| Crystal | Symmetry | Method | Remark | Result |
|---|---|---|---|---|
| cubic Y6Co6Ni16Zn | Fm-3m | r²SCAN | - | maximum local moment m_max 1.84 μB; μ0M 0.38 T; magnitude of the spin polarization at the Fermi level 24 %; energy advantage of parallel spin alignment over the best alternative arrangement 33 meV per magnetic atom |
| AuCrS2 | R-3m | GGA-PBE | - | density ρ 6.78 g/cm^3; E_hull (compound itself excluded from the hull) -20 meV per atom; E_coh 3.85 eV/atom |
| arsenopyrite-type cobalt diantimonide | - | r²SCAN | - | net magnetic moment μ 0.00 μ_B/atom |
| rhombohedral RaVF6 | R-3m | r²SCAN+U | the magnetic order is undecided | maximum local moment m_max 0.78 μB; μ0M 0.10 T; energy advantage of parallel spin alignment over the best alternative arrangement 0.0 meV per magnetic atom |
| Tl3AlF6 | Fm-3m | r²SCAN | - | V/N 17.4 Å3/atom |
| hexagonal ScPdGe | P-62m | r²SCAN | - | B0 132 GPa |
| tetragonal ScV2Al4 | I4/mmm | r²SCAN | - | density ρ 3.81 g/cm^3; N(EF) 0.44 per eV per atom |
| β-strontium cyanamide | R-3m | G0W0 with the Bethe-Salpeter equation (from r²SCAN) | - | lowest direct exciton energy (G0W0+BSE) 5.10 eV; calculated electron–hole binding energy counted in the optical gap E_opt 1.38 eV |